HSE06-D3(BJ)//r2SCAN+rVV10 run on (01-12) surface of α-AlF3 at its hexacoordinate site, ligand transfer F* + BCl3 → Cl* + BFCl2, which hands Cl to a top Al atom (originally bonded to 6 F), surface unit cell of 1.92 nm² (remark: not checked against measurements) finished: ΔE of the deepest bound state found vs. the separated reactants = -1.35 eV, ΔE_rxn from the most strongly bound state found to the separated products = 1.06 eV
HSE06-D3(BJ)//r2SCAN+rVV10 run on MgF2 (110), ligand transfer F* + SiCl4 → Cl* + SiFCl3, which hands Cl to a top Mg atom (originally bonded to 5 F), surface unit cell of 1.58 nm² (remark: not checked against measurements) finished: ΔE of the deepest bound state found vs. the separated reactants = -1.18 eV
RPBE//r2SCAN+rVV10 run on fluorinated β-Ga2O3(010), with 11.6 F per nm², ligand transfer F* + TiCl4 → Cl* + TiFCl3, which hands Cl to a top Ga atom (originally bonded to 3 F and 2 O; already with 2 Cl in place of as many F), 1.37 nm² cell (remark: not checked against measurements; the surface is metastable, as it has a lower form) finished: ΔE of the deepest bound state found vs. the separated reactants = -0.20 eV
rev-vdW-DF2//r2SCAN+rVV10 run on amorphous Al2O3 with 7.2 F per nm², ligand transfer F* + HCOOH → HCOO* + HF, which hands HCOO to a top Al atom (originally bonded to 2 O and 2 F), 1.11 nm² cell (remark: not checked against measurements; one patch of a glass that a learned potential made; the surface is metastable, as it has a lower form) finished: ΔE of the deepest bound state found vs. the separated reactants = -1.14 eV